DFT results

Q: What does transition-state theory on ωB97M-V//PBE0-D3(BJ) give for the gas-phase reaction TaH(OEt)4 → Ta(OEt)3 + EtOH (remark: not checked against measurements; the saddle lies below the separated products)?
A: The log10 k∞ (s⁻¹) at 200 °C is -12.6, the log10 k∞ (s⁻¹) at 300 °C is -8.0 and the log10 k∞ (s⁻¹) at 400 °C is -4.8.

Task: estimate the transition-state theory on ωB97M(2)//PBE0-D3(BJ) result for the gas-phase reaction In(NEt2)3 → InH(NEt2)2 + EtN=CHMe (remark: not checked against measurements).
Answer: log10 k∞ (s⁻¹) at 200 °C -3.6, log10 k∞ (s⁻¹) at 300 °C -0.7 and log10 k∞ (s⁻¹) at 400 °C 1.4

Q: What does transition-state theory on CCSD(T)//PBE0-D3(BJ) give for the gas-phase reaction BH2(NiPr2) → BH2(NHiPr) + propene (remark: not checked against measurements)?
A: The log10 k∞ (s⁻¹) at 200 °C is -24.7, the log10 k∞ (s⁻¹) at 300 °C is -17.9 and the log10 k∞ (s⁻¹) at 400 °C is -13.1.

Task: estimate the transition-state theory on r2SCAN-D4//PBE0-D3(BJ) result for the gas-phase reaction Mg(OMe)2 → MgH(OMe) + HCHO (remark: not checked against measurements; the saddle lies below the separated products).
Answer: log10 k∞ (s⁻¹) at 200 °C -4.3, log10 k∞ (s⁻¹) at 300 °C -0.5 and log10 k∞ (s⁻¹) at 400 °C 1.8

Task: estimate the transition-state theory on ωB97M(2)//PBE0-D3(BJ) result for the gas-phase reaction Mg(OtBu)2 → Mg(OH)(OtBu) + Me2C=CH2 (remark: not checked against measurements).
Answer: log10 k∞ (s⁻¹) at 200 °C -15.0, log10 k∞ (s⁻¹) at 300 °C -9.8 and log10 k∞ (s⁻¹) at 400 °C -6.1

Q: What does transition-state theory on PBE0-D3(BJ) give for the gas-phase reaction SeH(vinyl) → Se + C2H4 (remark: not checked against measurements; the products need a change of spin)?
A: The log10 k∞ (s⁻¹) at 200 °C is -5.7, the log10 k∞ (s⁻¹) at 300 °C is -2.4 and the log10 k∞ (s⁻¹) at 400 °C is 0.0.

Task: estimate the transition-state theory on r2SCAN-D4//PBE0-D3(BJ) result for the gas-phase reaction SiF3(NHEt) → SiF3(NH2) + C2H4 (remark: not checked against measurements).
Answer: log10 k∞ (s⁻¹) at 200 °C -18.6, log10 k∞ (s⁻¹) at 300 °C -13.0 and log10 k∞ (s⁻¹) at 400 °C -9.0

Task: estimate the transition-state theory on CCSD(T)//PBE0-D3(BJ) result for the gas-phase reaction BiH2Ph → BiH + C6H6 (remark: not checked against measurements; the products need a change of spin).
Answer: log10 k∞ (s⁻¹) at 200 °C -0.4, log10 k∞ (s⁻¹) at 300 °C 1.9 and log10 k∞ (s⁻¹) at 400 °C 3.6